DFT results

According to HSE06 hybrid DFT, aluminum-site calcium neighboring aluminum-site hafnium in 2H-AlN (charge -1, spin 1/2, about C1 symmetry, nucleus: Al with 4 N at 1.87 to 1.90 Å, 5.33 Å from the atom with the most spin) has a quadrupole coupling eQVzz/h of ²⁷Al of 2.25 MHz, a field-gradient asymmetry η of 0.83, a net spin on the atom (in its Voronoi cell) of 0.009 electrons, a net s spin on the atom (in its PAW sphere) of 0.003 electrons and a net p spin on the atom (in its PAW sphere) of 0.003 electrons.